{"compound": "Mg3NiIn3Ge2", "space_group": "P-62m", "system": "(10-10) surface, 12.5 Å film", "method": "r²SCAN+rVV10", "γ_surf [J m-2]": 0.77}